First-principles data

According to r²SCAN with a full core hole, an O atom (neighbours Zn at 1.91 Å (which has 4 O), In at 2.10 Å (5 O), Zn at 2.10 Å (4 O), In at 2.22 Å (5 O)) in low-density a-InGaZnO4 model with ρ = 5.24 g·cm⁻³ (defect-free, quenched sample 4, 1 eV broadening, energy scale calibrated to ZnO's measured peak) (remark: not checked against measurements; a learned potential made the glass) has a cross section at the 1st of 3 maxima in the O K-edge NEXAFS spectrum of 1.05 Mb, an O K-edge absorption cross section at the 2nd of 3 peaks of 0.86 Mb and a σ_peak (O K-edge XAS, peak 3 of 3) of 0.42 Mb.